- SrCaFe2As2F2 (space group P4mm): r2SCAN mean Bader charge on strontium atoms 1.58 e, mean Bader charge on calcium atoms 1.60 e, mean Bader charge on iron atoms 0.50 e, mean Bader charge on arsenic atoms -1.23 e, mean Bader charge on fluorine atoms -0.86 e